Computed values

[PBE+rVV10L] GeP (space group #12), ultrathin sheet, 2L (remark: doubtful: the k-mesh, or the interpolation on it, may be too coarse): IP = 4.95 eV
[LDA] ordered Mg0.5Cd0.5Cl2 (space group #12), ultrathin sheet, 1L: IP = 8.21 eV
[PBEsol] ZnO (space group P42/mnm), (100) surface, 11.0 Å film: IP = 5.72 eV; vs experimental value: ZnO (P63mc): ionisation energy 7.82 eV (photothreshold)
[PBEsol] thortveitite-type Cd2As2O7, (110) slab, 5.5 Å slab: IP = 7.50 eV